With r2SCAN, we obtain for In in place of Ge at the interface of NiGe(212) on Ge(001) (0.78×10¹⁴ per cm²) (remark: the Fermi level reaches a band edge; an idealized interface; this method failed its lab check) a change in electron barrier height upon doping of 0.00 eV.